Calculated properties

Calculations on the neutral As self-interstitial (Asᵢ) in Ga₂AlAs₃ [P3m1, #156] (24-site supercell) with DFT-PBEsol (remark: doubtful: the moment doesn't fit the electron count, so bands are partly filled on this k-mesh) yield a net spin magnetisation per cell of 0.667 Bohr magnetons and a largest single-site spin moment (m_max) of 0.182 Bohr magnetons. Calculations on the (010) face of platinum digermanide (PtGe₂) [Pnnm, #58] (d_slab = 12.4 Å) with RPBE (remark: doubtful: it includes the strain energy of another functional's geometry) yield a surface energy σ of 1.03 J/m^2. With PBE+D4, we obtain for a neutral Cu interstitial in CaCu5-type LaCu5 [P6/mmm] (36-atom cell, La-rich) (remark: doubtful: it includes the strain energy of another functional's geometry) a formation enthalpy of 1.53 eV. With PET-OMat-S (machine-learned potential), we obtain for a Mg substitutional on In (Mg_In) in InGa₂N₃ [Cmc2₁, #36] (1 out of 4) a substitution energy of -0.73 eV.